First-principles data

HSE06 predicts that monoclinic La3AgO6 in P2/m has a computed Eg of 2.55 eV. HSE06 gives a (010)-oriented orthorhombic SrRh2B2 surface in Fddd (7.0 Å thick) a computed Eg of 0.00 eV. HSE06 gives the (100) surface of Cr3Rh4 in I4/mmm (5.3 Å film) a computed Eg of 0.00 eV. HISS gives monoclinic MnAuO3 in P2_1/m (remark: not the ground state) a computed Eg of 2.96 eV. r2SCAN gives Ag4Cd2Si2SeSTe6 in P1 a computed Eg of 0.55 eV. HSE06 predicts that a (110)-oriented L21 MnCo2Al surface (8.0 Å thick) has a computed Eg of 0.00 eV. r2SCAN gives the (001) surface of V2O3 in C2/m (12.9 Å film) a computed Eg of 0.00 eV. Experiment gives bulk V2O3 (monoclinic, C2/c) an optical gap of 0.66 eV (low-temperature insulating phase). HSE06 gives a (11-20)-oriented trigonal ordered In0.75Al0.25Sb surface in P3m1 (4.5 Å thick) a computed Eg of 2.00 eV. HSE06 predicts that a (110)-oriented tetragonal Co4Pt5Ni surface in P4/mmm (3.8 Å thick) has a computed Eg of 0.00 eV. r²SCANh gives As2Se3 in Pnma a computed Eg of 1.36 eV. In the lab, As2Se3 (amorphous) shows an optical gap of 1.76 eV (Tauc plot). HSE06 predicts that a (11-20)-oriented rhombohedral WTi2VC4 surface in R3m (6.0 Å thick) has a computed Eg of 0.00 eV. r2SCAN gives hexagonal Zr3Ir2RhIn3 in P-62m a computed Eg of 0.00 eV. HSEsol gives a (110)-oriented tetragonal Fe3Pd5 surface in P4/mmm (3.8 Å thick) a computed Eg of 0.00 eV. HSE06 gives monoclinic Ca3Hf2SnN6 in C2/m a computed Eg of 2.18 eV. PBEsol+DMFT predicts that a (11-20)-oriented trigonal CoAu2AgIn surface in P3m1 (6.5 Å thick) has a computed Eg of 0.00 eV. r2SCAN predicts that a slab model of the (110) surface of ZrTiCoPd (~8 Å thick, indexed on the ordered crystal's axes, outermost Co replaced by Ni) has a computed Eg of 0.00 eV.